With r2SCAN+rVV10, we obtain for Pb7TcS24 (Cm) a ρ_calc of 4.75 g/cm³, an E_compound − E_competing phases of 139 meV per atom and an energy of cohesion of 3.40 eV/atom.